{"formula": "low-density amorphous InGaZnO4 (5.24 g/cm³)", "case": "Zn atom (neighbours O at 1.86 and 1.99 Å; H at 1.63 and 1.87 Å; nearest metal Zn at 2.84 Å; 1.63 Å from the defect) at an O vacancy holding two H (charge 0; as two H on metals; the missing O was bonded to 2 Ga and 1 Zn; nearest metals Zn at 1.7 Å, Ga at 2.0 Å, Ga at 2.7 Å, Zn at 2.8 Å and Zn at 3.5 Å)", "xc": "r2SCAN ΔSCF", "remark": "not checked against measurements; a learned potential made the glass; includes a lasting rearrangement of the glass", "core-level Zn 2p binding-energy shift (relative to its element's mean in the defect-free film) [eV]": 0.67}
{"formula": "alpha-quartz SiO2", "case": "Si(i), overall spin moment 0 μB when the defect charge is +4, 1 μB when it is +3, metastable arrangement when it is +3", "xc": "HSE06", "remark": "one charge is never the lowest (negative U); an unsure charge correction; such values missed their lab check", "relaxation energy (charge +4, from the geometry of charge +3) [eV]": 3.48}
{"formula": "O-site N in amorphous In-Zn mixed oxide ([In]:[Zn] = 5:1)", "case": "on a host O site, original nearest neighbours Zn (1.87 Å), Zn (1.91 Å) and In (2.03 Å)", "xc": "HSE06", "remark": "a learned potential made the glass; not checked against measurements, and a related check on crystals missed; one site in one model", "reaction energy of filling the O vacancy (negative if favourable) (from ½N2, charge 0 when empty and -1 when filled, Fermi level at the conduction band minimum) [eV]": 1.79, "reaction energy of filling the O vacancy (negative if favourable) (from ½N2, charge +2 when empty and -1 when filled, Fermi level at the conduction band minimum) [eV]": 2.17}
{"formula": "gas-phase dissociative ionization e⁻ + SiMe2(OSiMe3) → SiMe(OSiMe3)⁺ + CH3 + 2 e⁻", "xc": "PBE0-D3(BJ)//ωB97X-D3(BJ)", "remark": "not checked against measurements", "thermochemical threshold energy at 0 K [eV]": 9.81}
{"formula": "free-standing (100) slab of antipolar orthorhombic (Pbca) HfO2 with 6 cation layers", "case": "indexing cell 10.0 Å × 5.2 Å × 5.0 Å, H2O uptake of 1 per 26 Å² per side", "xc": "LDA on r2SCAN+rVV10 geometries", "remark": "not checked against measurements", "energy relative to the bulk monoclinic (P21/c) phase and free H2O at 0 K [meV per cation]": 236.2, "energy of the crystal that it was cut from relative to the bulk monoclinic (P21/c) phase [meV per cation]": 28.9}
{"formula": "lead interstitial in amorphous Al2O3", "case": "+2 charge state, Fermi level at the middle of the gap, averaged over supercells using the most stable site in each", "xc": "PBEsol on r2SCAN geometries", "remark": "not checked against measurements; a learned potential made the glass; the glass settled further in some cells; this method may prefer other sites", "solution energy (against bulk Pb) [eV]": 1.70, "solution energy (against a free Pb atom) [eV]": -1.64}
{"formula": "Cu2O", "sg": "Pn-3m, No. 224", "case": "Mg(i)", "xc": "DD-RSH-CAM", "remark": "this charge state isn't settled", "distance from the Mg atom to its nearest neighbour, O (charge +2) [Å]": 2.01, "distance from the Mg atom to its nearest neighbour, O (charge +1) [Å]": 1.99, "distance from the Mg atom to its nearest neighbour, O (charge 0) [Å]": 1.99}
{"formula": "monoclinic ZrO2(-111) hydroxylated to 4.5 bridged OH groups/nm²", "case": "C atom (in C7H12HfNO; bonded to H, 2 C and Hf; one of 5 alike) of the adsorbed product of the step O-Hf(C5H5)(NMe2)2* + H2O → O-Hf(C5H5)(NMe2)(OH)* + HNMe2 (earlier: HfCp(NMe2)3 binds at O-H and loses NMe2 as HNMe2), θ = 0.75 nm⁻²", "xc": "HSE06 ΔSCF on r2SCAN+rVV10 geometries", "remark": "not checked against measurements; the product may have lower forms", "core-level C 1s binding-energy shift (relative to C bonded to H, 2 C and Hf in gaseous HfCp(NMe2)3) [eV]": -0.37}
{"formula": "bare Mo(110)", "case": "reaction Si(nBu)(OH)3 → Si(nBu)(OH)2* + OH* (Si(nBu)(OH)3 = butyltrihydroxysilane), 1.12 nm² cell", "xc": "r2SCAN+rVV10", "remark": "this method missed its lab check on barriers", "activation barrier (from the adsorbed state) [eV]": 0.18, "transition-state energy (relative to the separated reactants) [eV]": -1.84}
{"formula": "CHC* → C2* + H* on Co/Si-terminated CoSi(100)", "xc": "rev-vdW-DF2", "remark": "this method missed its lab check", "activation barrier from the adsorbed reactant [eV]": 0.83}
{"formula": "amorphous In3GaZn2O8 capped with amorphous Al2O3", "case": "O atom (bonded to 3 Al at 1.76 to 1.79 Å; 1.4 Å into the amorphous Al2O3 from the interface) in a stack", "xc": "PBEsol ΔSCF on HSE06 geometries", "remark": "atoms' shifts narrowly missed their lab check; one small model of the interface; includes this model's interface dipole", "core-level O 1s binding-energy shift (relative to the mean line inside the amorphous In3GaZn2O8) [eV]": 1.54, "initial-state part of the O 1s shift (relative to the mean line inside the amorphous In3GaZn2O8) [eV]": 0.02, "final-state (screening) part of the O 1s shift (relative to the mean line inside the amorphous In3GaZn2O8) [eV]": 1.52}
{"formula": "2H-WSe2", "sg": "P63/mmc, No. 194", "case": "Ti(i), at the chemical-potential limit giving the lowest formation energy, Δμ(Ti) = -2.1 eV (elemental reference)", "xc": "r2SCAN+rVV10 with HSE06 band edges", "remark": "a lower state may be missing; an unsure finite-size correction; not checked against measurements", "formation energy with Fermi level at valence band top (charge +4) [eV]": 3.27}
{"formula": "the reaction MoH2Cp2* → MoH2(cyclo[CCHCHCHCH])(Cp)* + H* on Si-terminated tetragonal MoSi2(112)", "xc": "harmonic transition-state theory on r2SCAN+rVV10//rev-vdW-DF2", "remark": "the same calculation in rev-vdW-DF2 missed its lab check on barriers; the surface itself rearranges; the barrier may be too low, as DFT didn't follow the whole path; a much lower path may exist", "log10 of the forward rate constant in s⁻¹ (200 °C)": 0.2, "log10 of the forward rate constant in s⁻¹ (300 °C)": 2.4, "log10 of the forward rate constant in s⁻¹ (400 °C)": 3.9, "log10 of the backward rate constant in s⁻¹ (300 °C, per site at unit coverages)": -8.8, "log10 of the reaction probability per collision from the gas (300 °C)": -2.8}
{"formula": "zinc-blende InP", "sg": "F-43m, No. 216", "case": "Mo(i)", "xc": "r2SCAN+rVV10 with HSE06 band edges", "remark": "a lower state may be missing; a charge may not be stable; a further charge may be stable", "highest stable charge [e]": 3}
{"formula": "AlN", "sg": "P63mc", "case": "wurtzite structure, under a constant hydrostatic pressure of 4 GPa, in tension along [2-1-10], other stresses relaxed, stress and strain counted from the hydrostatic state", "xc": "r2SCAN", "transverse strain (perpendicular to the load and to [0001], at 15% tensile strain) [%]": -5.5, "transverse strain (perpendicular to the load and to [0001], at 16.2% tensile strain) [%]": -5.8}
{"formula": "F/W(110) with 10.6 F atoms nm⁻² adsorbed on the originally clean surface", "case": "cell area 0.85 nm²", "xc": "rev-vdW-DF2//r2SCAN+rVV10", "remark": "r2SCAN+rVV10 missed its lab check on level shifts", "work function [eV]": 5.70, "change in work function from the unmodified surface [eV]": 0.70}
{"formula": "isolated system of one neutral carbon atom and one neutral bromine atom", "case": "lowest-lying state found, central collision (b = 0), energy in the centre-of-mass frame", "xc": "scalar-relativistic MP2", "remark": "not checked against measurements", "distance of closest approach (at 1 eV) [Å]": 1.373, "distance of closest approach (at 3 eV) [Å]": 1.319, "distance of closest approach (at 10 eV) [Å]": 1.200, "distance of closest approach (at 30 eV) [Å]": 1.035, "distance of closest approach (at 100 eV) [Å]": 0.807, "distance of closest approach (at 300 eV) [Å]": 0.578}
{"formula": "pristine TiN(100)", "case": "reaction Zr(NMe2)4 → C8H23N4Zr* + H* (by C-H scission, on the surface's metal atoms; Zr(NMe2)4 = tetrakis(dimethylamido)zirconium) at a full inhibitor layer of butanethiol (bound by BuSH → C4H9S* + ½ H2; 5.6 per nm²), supercell area of 1.78 nm²", "xc": "r2SCAN+rVV10", "remark": "not checked against measurements; from a constrained structure, not a true saddle; the inhibitors move aside, over an unknown barrier; the reference layer relaxed to a lower form", "transition-state energy (relative to the separated reactants) [eV]": 4.21, "activation barrier (from the adsorbed state) [eV]": 4.77, "shift of the transition-state energy by the inhibitor (inhibited less uninhibited surface, each at its best site) [eV]": 6.50}
{"formula": "ordered Ga0.125Al0.875N", "sg": "Cm, No. 8", "case": "H(N), chemically ordered alloy, 4b position with a first shell of 3 Al and 1 Ga at a mean radius of 1.90 Å, growth most favourable to this defect, μ − μ_element = -0.71 eV for H and -1.3 eV for N", "xc": "r2SCAN with HSE06 band edges", "remark": "the defect may not keep this charge in a larger cell; an unsure finite-size correction; not checked against measurements", "formation energy with Fermi level at valence band top (charge -3) [eV]": 20.24}
{"formula": "gas-phase reaction SnMe3(SH) → SnMe3 + SH", "xc": "r2SCAN-D4//PBE0-D3(BJ)", "remark": "not checked against measurements", "bond dissociation enthalpy at 298 K [kJ/mol]": 314.1}
{"formula": "amorphous In-Ga-Zn oxide (In:Ga:Zn = 1:1:2)", "case": "Ga atom (bonded to 4 O; 2.91 Å from the defect) at interstitial H (charge +1; as a hydroxyl; nearest metals In at 2.5 Å, Zn at 2.5 Å, Zn at 2.5 Å, Ga at 2.9 Å and In at 3.2 Å)", "xc": "r2SCAN", "remark": "such values missed their lab check; a learned potential made the glass", "quadrupole coupling C_Q of ⁷¹Ga [MHz]": -13.0, "field-gradient asymmetry η": 0.04}
{"formula": "C", "sg": "Fd-3m, No. 227", "case": "Y(C), each chemical potential set to the energy per atom of the pure element", "xc": "rev-vdW-DF2 with HSE06 band edges", "remark": "not converged with the cell's size; not checked against measurements", "formation energy with Fermi level in mid gap [eV]": 15.91, "most stable charge with Fermi level in mid gap [e]": -1}
{"formula": "interstitial H in amorphous In-Ga-Zn oxide (In:Ga:Zn = 1:4:1)", "case": "174-atom sample no. 8", "xc": "HSE06 (relaxed in HSE06) + transition-state theory with r2SCAN prefactors", "remark": "a learned potential made the glass; the activation energy is too high, to judge by measurements", "activation energy of the defect's diffusivity (charge +1, 100 to 400 °C) [eV]": 1.46, "log10 of the diffusivity's Arrhenius prefactor in cm²/s (charge +1, 100 to 400 °C)": -0.3}
{"formula": "reaction TiI4(g) + Si2Cl6(g) → Ti(SiCl3)I3(g) + SiCl3I(g)", "xc": "PBE0-D3(BJ)//ωB97X-D3(BJ)", "remark": "not checked against measurements", "activation enthalpy at 298 K (from separated reactants, singlet path) [kJ/mol]": 200.5}